DFT results

When TbFeO3 in Pnma (at 300 K) is calculated with r2SCAN+U, the frequency at which the normalised accumulated lattice thermal conductivity for 100 nm crystallites reaches 50% is 77 cm-1 and the frequency at which the normalised accumulated lattice thermal conductivity for 100 nm crystallites reaches 90% is 290 cm-1.